{"compound": "lithium platinate (Li2PtO3)", "space_group": "C2/m", "system": "treated as non-magnetic", "method": "DFT (r2SCAN)", "enthalpy of formation [eV atom⁻¹]": -1.40}
{"compound": "cobaltic fluoride (CoF3)", "space_group": "C2221", "experiment": "CoF3 (trigonal, R-3c): formation enthalpy = -779 kJ/mol", "method": "r2SCANh", "enthalpy of formation [eV atom⁻¹]": -2.30}
{"compound": "MgCuO2", "space_group": "Cmme", "method": "DFT (r2SCAN)", "enthalpy of formation [eV atom⁻¹]": -1.83}
{"compound": "PbTl2Sb2Te5", "space_group": "R3m", "method": "r2SCAN+rVV10", "enthalpy of formation [eV atom⁻¹]": -0.28}
{"compound": "Rb2Cs2OCl2", "space_group": "I4/mmm", "method": "DFT (r2SCAN)", "enthalpy of formation [eV atom⁻¹]": -1.75}
{"compound": "WMn4N5", "space_group": "I-4", "method": "DFT (r2SCAN)", "enthalpy of formation [eV atom⁻¹]": -0.57}
{"compound": "CsTcP", "space_group": "P4/nmm", "method": "DFT (r2SCAN)", "enthalpy of formation [eV atom⁻¹]": -0.46}
{"compound": "Al2Pd5Y", "space_group": "I4/mmm", "method": "DFT (r2SCAN)", "enthalpy of formation [eV atom⁻¹]": -0.96}
{"compound": "WVCl5", "space_group": "Cm", "method": "r2SCAN+U", "enthalpy of formation [eV atom⁻¹]": -1.21}
{"compound": "V7K4SbO20", "space_group": "Pm", "method": "r2SCAN+U", "enthalpy of formation [eV atom⁻¹]": -2.33}
{"compound": "RuGaO4", "space_group": "I41md", "method": "DFT (r2SCAN)", "enthalpy of formation [eV atom⁻¹]": -1.47}
{"compound": "thallium tetrafluoroaluminate (TlAlF4)", "space_group": "C2/c", "method": "DFT (r2SCAN)", "enthalpy of formation [eV atom⁻¹]": -3.26}
{"compound": "Co2Fe3Lu", "space_group": "P6/mmm", "method": "DFT (r2SCAN)", "enthalpy of formation [eV atom⁻¹]": -0.14}
{"compound": "MoPuH9", "space_group": "P-6m2", "method": "DFT (r2SCAN)", "enthalpy of formation [eV atom⁻¹]": -0.16}
{"compound": "AlBe3LiO5", "space_group": "R3m", "method": "DFT (r2SCAN)", "enthalpy of formation [eV atom⁻¹]": -2.96}
{"compound": "Sn5La2", "space_group": "Cmmm", "method": "DFT (PBE)", "enthalpy of formation [eV atom⁻¹]": -0.63}
{"compound": "NbMnBa3O7", "space_group": "I4mm", "method": "r2SCAN+U", "enthalpy of formation [eV atom⁻¹]": -2.97}
{"compound": "Cr5Si3B", "space_group": "P63/mcm", "method": "DFT (PBE)", "enthalpy of formation [eV atom⁻¹]": -0.33}
{"compound": "Co2As2O5", "space_group": "C2", "method": "r2SCAN+U", "enthalpy of formation [eV atom⁻¹]": -1.29}
{"compound": "Hf2Ni3Be14", "space_group": "R3m", "method": "DFT (r2SCAN)", "enthalpy of formation [eV atom⁻¹]": -0.34}
{"compound": "LiNa5Si2O7", "space_group": "P-1", "method": "DFT (r2SCAN)", "enthalpy of formation [eV atom⁻¹]": -2.42}
{"compound": "RbFeMo2O8", "space_group": "P-3m1", "method": "DFT (r2SCAN)", "enthalpy of formation [eV atom⁻¹]": -2.08}
{"compound": "Rb5S2Cl", "space_group": "Pnma", "method": "r2SCAN+rVV10", "enthalpy of formation [eV atom⁻¹]": -1.43}
{"compound": "CdLiCsS2", "space_group": "I-4m2", "method": "hybrid DFT (HSE06)", "enthalpy of formation [eV atom⁻¹]": -1.18}